With r²SCAN, we obtain for SrPd2Al2 (I4/mmm) a lowest zone-centre optical mode frequency of 70 cm-1 and a maximum zone-center phonon frequency without the nonanalytic correction of 288 cm-1. Calculations on ZrRhCu2 (I4/mmm) with r²SCAN, for the best-conducting or the mean polarisation (remark: above a zero of ε1 at 1.07 eV that is too damped to count) yield a lowest plasmon energy ħω_p (highest-conductivity or averaged polarization) of 15.12 eV. Calculations on RbBi2F7 (Pmmn) with r²SCAN (remark: without LO-TO splitting) yield a highest-frequency Γ mode without LO–TO splitting of 439 cm-1. Calculations on ThCr2Si2-type BaPd2As2 (I4/mmm) with r²SCAN yield an E_f of -0.8 eV atom⁻¹. Calculations on BaHfSeS2 (Pnma) with r²SCAN, averaged at 300 K yield an average effective mass of holes of 1.14 m0. Calculations on LiSrIrH6 (F-43m) with LDA yield a cell volume per atom of 10 Å3/atom. Calculations on CaPbBr4 (P2_12_12) with HSE06 yield a calculated E_g^dir of 4.28 eV. Calculations on BiSiTe3 (R-3) with rev-vdW-DF2 yield a ρ of 6.17 g/cc and a signed distance to the hull of all other phases (positive above) of -48 meV per atom.